Pb3Hg3S2Te4 in P4mm; PET-OMat-S (machine-learned potential) (remark: without LO-TO splitting); highest Γ-point phonon frequency: 253 1/cm